{"compound": "metal-ferroelectric-metal stack of (001)-oriented Pca2_1 Hf0.5Zr0.5O2 and Si-terminated CoSi2(001) at zero bias", "system": "8 cation planes thick, ordered alloy, fluorite-type CoSi2 strained to fit the film, abrupt single-domain model, polarization counted from cubic fluorite, with 1/2 O removed and 1/2 F added for each outermost cation at its top interface, polarized away from the top interface, at the interface that the polarization points toward", "method": "r²SCAN+rVV10", "remark": "not checked against measurements; the electrode is strained by up to 5.1%", "areal density of contacts from the film's Zr to the electrode's Si [per nm²]": 15.1, "shortest length of contacts from the film's Zr to the electrode's Si [Å]": 2.82, "mean length of contacts from the film's Zr to the electrode's Si [Å]": 2.92}